{"compound": "W3MoO12", "space_group": "P4", "method": "SevenNet-0 (machine-learned potential)", "minimum optical phonon frequency ω_min at the Γ point (imaginary modes negative) [1/cm]": -86.98}
{"compound": "HfFe2", "space_group": "Fd-3m", "method": "MACE-MPA-0 (machine-learned potential)", "V/N [Å³/atom]": 14.3}
{"compound": "body-centered cubic Mo", "method": "DFT (LDA)", "D(E) averaged from about 0.2 eV below to about 0.2 eV above E_F [states/eV per atom]": 0.623, "average Fermi velocity [10⁵ m/s]": 8.045}
{"compound": "BiSbSe3", "system": "2D sheet", "method": "DFT (r2SCAN)", "EA [eV]": 4.92}